methylated a-SiO₂ (SiOCH model) with 2.8 Si-CH₃ and 1.4 OH per nm², reaction OH* + BuCCH → C6H9* + H2O (BuCCH = 1-hexyne), cell footprint 1.45 nm², gas pressure set to 10 Pa; transition-state theory on optB88-vdW//r2SCAN+rVV10 (remark: r2SCAN+rVV10 missed its lab check on sticking probabilities; one patch of a glass that a learned potential made; the slab may have a lower form; with estimated vibrations); log10 of the rate constant of the reaction from the adsorbed state in s⁻¹ (250 °C): -9.2
bare Ru(0001), reaction [C2H2N3]H* + Hf(NMe2)4 → [C2H2N3]Hf(NMe2)3* + HNMe2 (Hf(NMe2)4 = tetrakis(dimethylamido)hafnium) at a full inhibitor layer of 1,2,4-triazole (bound by triazole → C2H3N3*; 3.8 per nm²), 1.57 nm² cell, gas at 10 Pa; transition-state theory on rev-vdW-DF2//r2SCAN+rVV10 (remark: not checked against measurements; with estimated vibrations); log10 of the rate constant of the reaction from the adsorbed state in s⁻¹ (250 °C): -0.9
a-Si₃N₄ with 4.3 NH₂/nm² and 4.3 NH/nm², reaction [C2F3O2]* + HfCl4 → Cl* + [C2F3O2]HfCl3 at a full inhibitor layer of CF3COOH (bound by CF3COOH + NH2* → C2O2F3* + NH3; 3.4 per nm²), cell footprint 1.16 nm², gas pressure set to 10 Pa; transition-state theory on rev-vdW-DF2//r2SCAN+rVV10 (remark: not checked against measurements; its edge-sharing tetrahedra may be unusually reactive; one patch of a glass that a learned potential made; the slab has a lower form; with estimated vibrations); log10 of the rate constant of the reaction from the adsorbed state in s⁻¹ (250 °C): -4.9
amorphous HfO₂ with 6.7 OH/nm², reaction [CH3O3S]* + Hf(NMe2)4 → NMe2* + [CH3O3S]Hf(NMe2)3* (Hf(NMe2)4 = tetrakis(dimethylamido)hafnium) at a full inhibitor layer of methanesulfonic acid (bound by MeSO3H + OH* → CH3SO3* + H2O; 4.2 per nm²), cell footprint 1.19 nm², gas pressure set to 10 Pa; transition-state theory on ωB97M-V//r2SCAN+rVV10 (remark: not checked against measurements; from a constrained structure, not a true saddle; one patch of a glass that a learned potential made; the constraint may raise the top; with estimated vibrations); log10 of the rate constant of the reaction from the adsorbed state in s⁻¹ (250 °C): -5.3
amorphous Al₂O₃ with 7.2 OH/nm², reaction HfCpCl3 → Hf(C5H5)Cl2* + Cl* (with one of the surface's OH pulled off it and onto the Hf in the product's settled form; HfCpCl3 = trichloro(cyclopentadienyl)hafnium), cell footprint 1.11 nm², gas pressure set to 10 Pa; transition-state theory on HSE06-D3(BJ)//r2SCAN+rVV10 (remark: r2SCAN+rVV10 missed its lab check on sticking probabilities; includes a surface proton's move; one patch of a glass that a learned potential made; other bonds change too; the saddle may be that of another motion; the slab has a lower form); log10 of the rate constant of the reaction from the adsorbed state in s⁻¹ (250 °C): 2.6
pristine W(110), reaction MoF6 → MoF5* + F* at a full inhibitor layer of pyridine (bound by pyridine → C5H4N* + ½ H2; 4.7 per nm²), less one molecule per cell,, cell footprint 1.48 nm², gas pressure set to 10 Pa; transition-state theory on optB88-vdW//r2SCAN+rVV10 (remark: not checked against measurements; from a constrained structure, not a true saddle; the adsorbed precursor is ionized, so this holds only at about one per cell; the inhibitors move aside, over an unknown barrier; the rate leaves out the wait in a deeper state, so may be far too fast; the top may be a constrained point on the way into the layer; with estimated vibrations); log10 of the rate constant of the reaction from the adsorbed state in s⁻¹ (400 °C): 12.3